GaN(0001) with co-adsorbed H on surrounding sites, reaction SiH2(g) + NH2* → NH(SiH3)* (insertion in a surface bond) at a surface Ga atom, H on three top atoms in four, a neighbouring Ga bears H, 1.05 nm² cell
functional: r2SCAN+rVV10
remark: not checked against measurements; a structure isn't fully relaxed; the surface rearranged as it relaxed
adsorption energy of the reactant before it reacts (negative values mean binding): -4.04 eV
overall reaction energy, from the separated reactants to the product: -3.41 eV

S substituting for Al at the Σ5 (310)[001] symmetric tilt grain boundary in CsCl-type NiAl, substituting for Al 1.3 Å from the boundary plane, one solute atom per 0.78 nm²
functional: r2SCAN meta-GGA
remark: not checked against measurements
bulk-to-segregation-site energy difference for the solute, substitutional in bulk NiAl as reference (negative = exothermic segregation): -1.66 eV

interstitial O in amorphous In-Ga-Zn oxide (In:Ga:Zn = 1:4:1), at a site where it rests at charge 0 as a peroxide ion, with O bonded to Ga at 1.95 Å, Ga at 2.09 Å, and O bonded to Ga at 1.92 Å, Ga at 1.96 Å, Fermi level at the conduction band minimum, against ½O2
functional: r2SCAN meta-GGA
remark: a learned potential made the glass; not checked against measurements, and a related check on crystals missed; one site in one model
E^f (q = 0): 1.19 eV
E^f (q = -2): -1.40 eV

amorphous SiO2 with 4.1 OH per nm², full inhibitor layer of p-toluidine (bound by toluidine + OH* → C7H8N* + H2O), 1.45 nm² cell, 3.4 molecules per nm²
functional: ωB97M-V//r2SCAN+rVV10
remark: r2SCAN+rVV10 missed its lab check on layers' densities and losses; one patch of a glass that a learned potential made; the full layer is unfavourable at 200 °C and 100 Pa; the slab has a lower form; this layer may not form
mean ΔE_rxn per molecule: 0.01 eV
energy change on re-adsorption of the most loosely bound inhibitor molecule: -0.09 eV

NbAs (space group I4_1md, no. 109), freestanding 0.59-nm-thick (001)-oriented thin film, 4 atomic layers, unlike faces with the top one Nb-terminated, with 8.3 F atoms/nm² adsorbed in an ordered layer on the top face, 300 K, current along the more conductive in-plane <100> axis
functional: PBEsol on rescaled r2SCAN geometries
remark: not checked against measurements; functionals differ widely on its moments
width-normalized ballistic conductance at ΔE_F = -0.2 eV: 6.26 G₀/nm
width-normalized ballistic conductance at ΔE_F = -0.1 eV: 6.11 G₀/nm
width-normalized ballistic conductance at ΔE_F = +0.1 eV: 5.32 G₀/nm
width-normalized ballistic conductance at ΔE_F = +0.2 eV: 3.77 G₀/nm

interstitial H at the Σ7 (321)[-111] symmetric tilt grain boundary in CsCl-type RuAl, 1.0 solute atoms per nm²
functional: PBEsol + Landauer transport
remark: the same calculation in r2SCAN missed its lab check on pure metals' clean boundaries; may not be converged
solute-induced increase in specific grain boundary resistance: 0.13 fΩ m²
resistance–area product (RA): 1.20 fΩ m²
mean electron reflection probability: 62.1 %
areal Landauer conductance: 0.5180 ×10¹⁵ S/m²

gas-phase ligand exchange MoO2Cl2 + Al(N(CH3)2)3 → MoO2(N(CH3)2)Cl + Al(N(CH3)2)2Cl
functional: r2SCAN-D4//ωB97X-D3(BJ)
remark: not checked against measurements
relative enthalpy ΔH of the singlet TS in step 1 of 2 at 298 K (separated reactants as zero): -54.4 kJ mol⁻¹

Ga-Zn-O in the amorphous phase (Ga:Zn at. ratio 2:1), O atom (bonded to 2 Ga and 1 Zn at 1.84 to 2.02 Å), defect-free, quenched sample 1
functional: HSE06 on r2SCAN geometries
remark: such values missed their lab check; a learned potential made the glass
¹⁷O quadrupole coupling C_Q (eQV_zz/h): 5.19 MHz

aqueous reaction with reactants H2O and Si(GeH3)(SiH3)2(SiH2OH) and products SiH2(OH)2 and SiH(GeH3)(SiH3)2, undissociated molecules at 1 mol/L in pure water, no explicit solvent
functional: PBE0-D3(BJ)/SMD//B3LYP-D4
remark: checked against only a few measurements
free energy of reaction ΔG_r (T = 25 °C): -81.2 kJ mol⁻¹

single-atom Au adsorbate on free-standing puckered SnSe monolayer
functional: HSE06 hybrid DFT
remark: such sites, shapes and spins missed their lab check
total spin magnetization for charge state -2: 1 Bohr magnetons
nearest-neighbor Au–Sn distance in charge state -2: 2.64 Å
Δz of Au above the outermost atomic plane (q = -2): 1.22 Å
Bader charge of the Au atom in charge state -2: -0.54 e

the gas-phase dissociative electron attachment e⁻ + GeCpMe3 → GeCpMe2⁻ (rearranged) + CH3
functional: B2GP-PLYP-D3(BJ)//ωB97X-D3(BJ)
remark: not checked against measurements
thermodynamic energy threshold E_thr at 0 K: 1.64 eV

pair of neutral Ti and Tc atoms in vacuum, lowest electronic state found
functional: scalar-relativistic r2SCAN
relative energy E_rel of the second-lowest vs. the lowest electronic configuration found at 0.35 Å: 0.46 eV
relative energy E_rel of the second-lowest vs. the lowest electronic configuration found at 0.45 Å: 0.18 eV
relative energy E_rel of the second-lowest vs. the lowest electronic configuration found at 0.6 Å: 0.35 eV
relative energy E_rel of the second-lowest vs. the lowest electronic configuration found at 1.6 Å: 0.90 eV
relative energy E_rel of the second-lowest vs. the lowest electronic configuration found at 1.8 Å: 0.33 eV

fluorinated α-Al2O3(0001), with 15.3 bridging F per nm², recoil ejection of O from the surface, kick along the outward normal to the O atom, which has 4 O-Al bonds to the surface and lies 2.07 Å below the highest atom, 1.37 nm² cell at 0 K, one trajectory after a recoil of 23.24 eV
functional: r2SCAN molecular dynamics
ΔE_pot(t = 3.28 fs): 2.72 eV
ΔE_pot(t = 6.98 fs): 9.02 eV
ΔE_pot(t = 11.73 fs): 12.81 eV
ΔE_pot(t = 19.69 fs): 12.94 eV
ΔE_pot(t = 29.88 fs): 15.12 eV
ΔE_pot(t = 43.42 fs): 18.52 eV

the gas-phase dissociative ionization e⁻ + MoO2HCl → MoO2Cl + H⁺ + 2 e⁻
functional: CCSD(T)//ωB97X-D3(BJ)
remark: not checked against measurements; some of this molecule's thresholds have a large triples correction
thermodynamic energy threshold E_thr at 0 K: 16.58 eV

gas-phase reaction B(OEt)3 → B(OEt)2 + OEt
functional: a collision-limit estimate on r2SCAN-D4//PBE0-D3(BJ)
remark: not checked against measurements
log10 of the upper-bound first-order rate constant (s⁻¹) in the high-pressure limit at 200 °C: -36.5
log10 of the upper-bound first-order rate constant (s⁻¹) in the high-pressure limit at 300 °C: -26.4
log10 of the upper-bound first-order rate constant (s⁻¹) in the high-pressure limit at 400 °C: -19.3

phosphosilicate glass with one P to eight Si (modelled as Si32P4O74), one Ne atom, at one cell's lowest site, centred 2.96 Å from the nearest atom of the undisturbed glass, closest contact Ne to O 2.96 Å
functional: rev-vdW-DF2 on r2SCAN+rVV10 geometries
remark: not checked against measurements; the glass is a bond-switching model
solution energy (relative to the free gas, negative if bound): -0.11 eV

vacant O site near the junction of Si4O5N2 with the (001) surface of Si, 0.3 Å into the amorphous Si4O5N2 from interface 1, total charge 0, reaction: Si-Si + HF → Si-F + H-Si
functional: r2SCAN+rVV10
remark: one path at one site in one model; not checked against measurements
barrier height for the reverse reaction: 2.66 eV

aqueous reaction with reactants H2O2 and Ge(SiH3)3(OSiH3) and products H2O and Ge(SiH3)2(OSiH3)2, undissociated molecules at 1 mol/L in pure water, no explicit solvent
functional: DLPNO-CCSD(T)/CBS//B3LYP-D4 plus ωB97M-V/SMD solvation
remark: checked against only a few measurements
free energy of reaction ΔG_r (T = 25 °C): -445.0 kJ mol⁻¹

Ir_5 cluster adsorbed on W(110), lowest flat-lying form
functional: r2SCAN+rVV10
r_min(Ir-Ir) within the cluster: 2.76 Å
shortest distance to a surface W atom: 2.45 Å
Bader net charge on the supported cluster (positive = electron-deficient): -3.96 e
cluster-projected net spin moment, Hirshfeld scheme: 0.0 Bohr magnetons
cluster/support interaction energy with the isolated cluster kept at its adsorbed geometry (positive for attraction): 30.53 eV

hydroxylated (0001) surface of wurtzite ZnO with 5.6 bridging OH groups per nm², W atom (in F5W; bonded to 5 F, and to 2 O of the surface) of the adsorbed product of the step O-H* + WF6 → O-WF5* + HF, coverage 0.92 per nm²
functional: r2SCAN+rVV10
remark: the slab has an unscreened polarization field; the product may have lower forms
smallest bond length d(W–F): 1.87 Å
distance from W to its farthest bonded F neighbor: 2.08 Å
shortest W–O_surf bond distance: 1.77 Å
d_max(W–O) to the surface: 2.12 Å
vertical offset Δz from the highest non-H atom of the pre-adsorption surface: 1.7 Å

GeSi3 (space group P-4m2, no. 115), B interstitial (B_i), an ordered alloy
functional: HSE06 hybrid DFT
remark: this charge state isn't settled
shortest B–Si bond length, q = -1: 1.98 Å

the gas-phase reaction CH3C(CH3)NH → CH3CNH + CH3
functional: a collision-limit estimate on r2SCAN-D4//PBE0-D3(BJ) with Lindemann falloff
remark: not checked against measurements
log10 of the upper limit to the rate constant in s⁻¹ at 300 °C in 100 Pa of N2: -12.1

amorphous In-Zn oxide (In:Zn = 1:3), O atom (bonded to 4 Zn; 3.64 Å from the defect) at interstitial H (charge -1; as a hydroxyl; nearest metals Zn at 2.2 Å, Zn at 2.4 Å, Zn at 2.4 Å, In at 2.6 Å and Zn at 2.7 Å)
functional: r2SCAN meta-GGA
remark: such values missed their lab check; a learned potential made the glass; it may ionize in a larger cell; metals trap two of the electrons, and in HSE06 such forms are almost never as stable as charge +1; includes a lasting rearrangement of the glass
¹⁷O quadrupole coupling C_Q (eQV_zz/h): -1.78 MHz
asymmetry parameter η of the electric field gradient tensor: 0.81

layered hexagonal (held flat) AlN with Mg on 8.33% of the cation sites and Ti on 8.33% of the cation sites, clamped to the wurtzite phase's (0001) plane at 0% biaxial strain, one quasi-random Al40Mg4Ti4N48 cell
functional: DFT-LDA
remark: not checked against measurements
total energy relative to the wurtzite-structure film: 283.9 meV per formula unit